DFT results

When Si on Rh's site paired with one Rh vacancy in rhodium silicide (RhSi) (P213) is calculated with RPBE (remark: the same calculation in r2SCAN missed its lab check on diffusion in compounds; a lower path may exist), the migration energy ΔEm is 2.49 eV and the activation energy for diffusion (formation + migration), stoichiometric crystal at 300 °C is 6.92 eV.
We ran RPBE on Zr vacancy in Al3Zr (Pm-3m) (remark: the same calculation in r2SCAN missed its lab check on diffusion in compounds) and found that its migration energy ΔEm is 3.17 eV and its activation energy for diffusion (formation + migration), stoichiometric crystal at 300 °C is 3.75 eV.
When diffusion of the Si self-interstitial along the Σ9 (221)[1-10] symmetric tilt grain boundary in fluorite CoSi2 is calculated with r²SCAN (remark: not checked against measurements; a path might leave an antisite behind), the ΔEm ([11-4]) is 1.67 eV.
We ran RPBE on interstitial Pd in PdAl (P213) (remark: the same calculation in r2SCAN missed its lab check on diffusion in compounds) and found that its migration energy ΔEm is 0.62 eV and its activation energy for diffusion (formation + migration), stoichiometric crystal at 300 °C is 3.72 eV.
We ran optB86b-vdW on r2SCAN geometries on aluminum diffusion by exchange with a vacancy in tungsten disilicide (WSi2) (I4/mmm) (substitutional on the Si site, paired with V_Si) (remark: not checked against measurements; activation energies built on it missed their lab check) and found that its barrier to migration parallel to the (001) plane is 0.57 eV, its upper bound on the 3D migration barrier is 1.68 eV and its energy of the highest solute–vacancy exchange transition state above the lowest-energy solute–vacancy pair is 0.52 eV.
We ran RPBE on the Cu vacancy on fcc Cu(331) (ideal cut) (remark: the same calculation in r2SCAN missed its lab check on pure metals' adatoms) and found that its migration energy Em for motion along [-110] is 0.53 eV, its activation energy Q for diffusion in the [-110] direction, including formation and migration is 0.77 eV, its hopping barrier across [-110] is 1.11 eV and its diffusion activation energy (formation + migration) across [-110] is 1.36 eV.
When sodium diffusion by exchange with a vacancy in iridium (Ir) (Fm-3m) (substitutional on the Ir site, paired with V_Ir) is calculated with r²SCAN (remark: not checked against measurements), the migration barrier in all three dimensions is 2.47 eV, the energy of the highest solute–vacancy exchange transition state above the lowest-energy solute–vacancy pair is 0.61 eV and the vacancy–solute binding energy, positive for attraction is 0.02 eV.
We ran GGA-PBEsol on helium hopping between interstitial positions in metallic rhodium (Rh) (path: the lowest for long-range travel) and found that its migration energy ΔEm is 0.21 eV.
When diffusion of the Si vacancy along the coincidence interface of tetragonal MoSi2(110) with Si-terminated 3C-SiC(111) (surface cell ratio 4:9, misorientation 0.1°, ε1 = -2% and ε2 = -2.3% in SiC) is calculated with r²SCAN (remark: this method missed its lab check; an idealized interface), the ΔEm ([-111]) is 1.08 eV, the migration energy barrier for the in-plane direction perpendicular to [-111] is 1.08 eV, the lowest activation energy for migration along the boundary minus that in the bulk is 0.50 eV and the migration barrier in the easiest direction minus the bulk's, plus the segregation energy is -0.70 eV.
When the Sc vacancy on Sc/Si-terminated CrB-type ScSi(001) (ideal cut) is calculated with RPBE (remark: the same calculation in r2SCAN missed its lab check on pure metals' adatoms; a lower path may exist), the migration energy Em for motion along [100] is 1.48 eV, the activation energy for diffusion along [100] (formation + migration), stoichiometric crystal at 300 °C is 2.48 eV, the hopping barrier across [100] is 2.56 eV and the diffusion activation energy Q = E_f + Em across [100], stoichiometric crystal at 300 °C is 3.56 eV.
When germanium diffusion by exchange with a vacancy in scandium trialuminide (Al3Sc) (Pm-3m) (substitutional on the Al site, paired with V_Al) is calculated with optB86b-vdW on r2SCAN geometries (remark: not checked against measurements; activation energies built on it missed their lab check), the migration barrier in all three dimensions is 1.08 eV and the energy of the highest solute–vacancy exchange transition state above the lowest-energy solute–vacancy pair is 0.87 eV.
When platinum hopping between interstitial positions in pentatitanium trisilicide (Ti5Si3) (P63/mcm) is calculated with r²SCAN (remark: not checked against measurements), the migration barrier Em (∥ [001]) is 0.45 eV, the migration barrier in all three dimensions is 2.87 eV and the transition-state solution energy of Pt, highest saddle, vs. elemental bulk Pt is 0.64 eV.